At the PBEsol on HSE06 geometries level, Hf_Al–Be_Al in wurtzite AlN in P63mc (charge -1, spin 1/2, about C1 symmetry, nucleus: Hf with 5 N at 2.00 to 2.74 Å, part of the defect and with the most spin) shows a Voronoi atomic spin population ρ of 0.317 electrons.